{"compound": "LiBrF6", "space_group": "R-3m", "method": "PET-MAD-S 1.6 (machine-learned potential)", "frequency of the lowest Γ-point optical mode (negative values denote imaginary frequencies) [cm^-1]": -132.8}
{"compound": "Sr4SnS5", "space_group": "I4/m", "method": "HSE06 hybrid DFT", "theoretical lowest direct bandgap [eV]": 2.282}
{"compound": "orthorhombic PdSiP2", "space_group": "Ima2, No. 46", "method": "MACE-MPA-0 (machine-learned potential)", "E_f [eV/atom]": -0.24}
{"compound": "cubic Ti3PbO", "space_group": "Pm-3m, No. 221", "method": "MS-B86bl", "remark": "doubtful", "volume per atom [A^3/atom]": 15.5}
{"compound": "Sr2CdPBi", "space_group": "Cmc21", "system": "on the lattice of Ca2CdPBi", "method": "HSE06 hybrid DFT", "theoretical lowest direct bandgap [eV]": 0.777, "median energy of optical transitions [eV]": 3.821}
{"compound": "orthorhombic Ni3Sb2", "space_group": "Ibam, No. 72", "system": "+2% equibiaxial strain in (001)", "method": "r2SCAN meta-GGA", "volume per atom [A^3/atom]": 16.1}
{"compound": "triclinic Mg2Zn3Se2O3", "space_group": "P1, No. 1", "method": "r2SCAN meta-GGA", "E_f [eV/atom]": -1.60}
{"compound": "SnVS4", "space_group": "P-3m1", "method": "rVV10", "E_f [eV/atom]": -0.65}